DFT results

PBE0-D3(BJ)//ωB97X-D3(BJ) predicts that the gas-phase dissociative ionization e⁻ + GeMe3(OSiMe3) → GeMe2(OSiMe3) + CH3⁺ + 2 e⁻ (remark: not checked against measurements) has a thermochemical threshold energy at 0 K of 13.34 eV.